| Formula | Symmetry | Functional | Remark | ΔE_f [eV per atom] |
|---|---|---|---|---|
| monoclinic Pb2Si4C5Ge | Cm, #8 | RPBE | doubtful: it includes the strain energy of another functional's geometry | 0.50 |
| orthorhombic HfSnSi2O8 | Imm2, #44 | SevenNet-l3i5 (machine-learned potential) | - | -2.45 |
| orthorhombic SnIn3 | Cmmm, #65 | PBEsol | - | 0.00 |
| cubic Cs6TeSF2 | Fm-3m, #225 | RPBE | - | -1.83 |